compound, system, theory, remark, result
interstitial O near the interface of amorphous SiO2 on amorphous InGaZnO4, "2.9 Å into the amorphous InGaZnO4 from interface 2, bonded to 2 O + 1 Zn at charge +2, bonded to 1 In + 1 Si + 2 Zn at charge -2", HSE06, one site in one model; its depth differs with its charge; this method missed its lab check, "17O isotropic hyperfine interaction at the main spin-bearing atom, charge state -1 -45.1 MHz"
O_i near the a-HfO2/a-In3GaZn2O8 interface, "1.0 Å into the amorphous HfO2 from interface 1, bonded to 1 In + 2 O at charge +2, bonded to 1 Hf + 1 In + 1 Zn at charge -2", HSE06, one site in one model; this method missed its lab check, "17O isotropic hyperfine interaction at the main spin-bearing atom, charge state +1 -52.8 MHz"
V_O + H + F complex near the a-Al2O3/a-InGaZnO4 interface, "depth in a-InGaZnO4 = 0.7 Å, relative to interface 2", HSE06, one site in one model; this method missed its lab check, "17O isotropic hyperfine interaction at the main spin-bearing atom, charge state +1 -61.6 MHz"
O_i near the a-Al2O3/a-InGaZn4O7 interface, "in a-InGaZn4O7, 0.6 Å from interface 2, bonded to 1 In, 1 O and 1 Zn for q = 0, to 1 Al, 2 In and 1 Zn for q = -2", HSE06, one site in one model; this method missed its lab check, "17O isotropic hyperfine interaction at the main spin-bearing atom, charge state -1 -52.6 MHz"